Simulation summary

[ωB97X-D3(BJ)] oxidative addition of HCl to Ir(hfac)(CO) in the gas phase, giving IrH(hfac)Cl(CO), hfac: hexafluoroacetylacetonate: Cl-H distance (broken bond, in the product) = 2.86 Å, Cl-H Mayer bond order (broken bond, in the product) = 0.03, Ir-Cl distance (new bond in the product) = 2.28 Å, Ir-Cl Mayer bond order (new bond in the product) = 0.92, Ir-H distance (new bond in the product) = 1.53 Å, Ir-H Mayer bond order (new bond in the product) = 0.97
[ωB97X-D3(BJ)] gas-phase abstraction from SiH(CH₃)₃ by atomic chlorine to form SiH(CH₂)(CH₃)₂ and HCl: Cl-H distance (new bond in the second product) = 1.28 Å, Cl-H Mayer bond order (new bond in the second product) = 0.99, Hirshfeld charge on the Cl in the second product = -0.13 e